Computed values

## SrLaGaO4 in I4mm, No. 107, +1% biaxial strain parallel to (110)
HSE06@PBE results
calculated band-gap energy: 5.2 eV

## HfTiRuN3 in P3m1, No. 156
DFT (PBEsol) results
V/N: 10 Å^3/atom

## NbMo2CN2 in P3m1, No. 156, +4.5% shear, axes [0001] and [11-20]
MACE-MPA-0 (machine-learned potential) results
strain-induced change in total energy: 6.016 meV/atom
tangential stress: 4.001 GPa

## Ga4TeSeS2 in P3m1, No. 156, under uniaxial strain of +1% in the [1-100] direction
optB88-vdW results
V/N: 25 Å^3/atom

## Na6Cl5I in Cmmm, No. 65
PET-MAD-S 1.6 (machine-learned potential) results
V/N: 24 Å^3/atom

## Mn2PtNi5 in Cmmm, No. 65
DFT (PBE) results
average DOS within approximately ±0.2 eV of the Fermi level: 0.992 states/eV per atom
spin polarization around the Fermi energy: 11.78 %
maximum local spin moment: 3.126 μB

## BaSrRu2O6 in Amm2, No. 38, under uniaxial strain of +2% in the [100] direction
DFT (PBE) results
average DOS within approximately ±0.2 eV of the Fermi level: 0.657 states/eV per atom
maximum local spin moment: 0.000 μB
strain-induced change in total energy: 3.284 meV/atom
σ_uniaxial (tensile > 0): 4.602 GPa

## WS3 in Cmce
DFT (PBEsol) results
m_h* (harmonic average over directions): 0.435 mₑ

## RuCoAl2 in P4/mmm, No. 123, -2.4% (001) biaxial strain, out-of-plane dimension fixed
r2SCAN meta-GGA results
average DOS within approximately ±0.2 eV of the Fermi level: 0.418 states/eV per atom
mean Fermi speed: 5.038 10⁵ m/s
strain-induced change in total energy: 22.98 meV/atom
mean in-plane stress (negative in compression): -12.77 GPa

## FeCo2Ni in Cmmm, No. 65, -1.5% (001) biaxial strain, out-of-plane dimension fixed
DFT (PBE) results
average DOS within approximately ±0.2 eV of the Fermi level: 0.948 states/eV per atom
mean Fermi speed: 2.841 10⁵ m/s
spin polarization around the Fermi energy: -66.96 %
maximum local spin moment: 2.508 μB
strain-induced change in total energy: 8.064 meV/atom
mean in-plane stress (negative in compression): -7.514 GPa

## Ag2Ni3Sn2 in C2/m, No. 12, under uniaxial strain of -0.75% in the [010] direction
PET-OMat-S (machine-learned potential) results
V/N: 17 Å^3/atom

## Ba2SrSi6 in P-3m1, No. 164
DFT-LDA results
average DOS within approximately ±0.2 eV of the Fermi level: 0.302 states/eV per atom

## Mo2S3Se in Pmc2_1, No. 26
GFN1-xTB (tight binding) results
remark: doubtful: it relaxed to a cell whose proportions differ from the given one's by over 8%
V/N: 18 Å^3/atom

## GaB5N5P in P3m1, No. 156
PBE+D3(BJ) results
V/N: 10 Å^3/atom

## Ga5AlAs6 in P-4m2, No. 115, P = 6 GPa
DFT (PBEsol) results
calculated band-gap energy: 1.1 eV

## TcN in P6_3/mmc, No. 194, +1.2% biaxial strain parallel to (0001)
DFT (PBE) results
average DOS within approximately ±0.2 eV of the Fermi level: 0.682 states/eV per atom
mean Fermi speed: 5.333 10⁵ m/s
strain-induced change in total energy: 2.260 meV/atom
mean in-plane stress (negative in compression): 4.047 GPa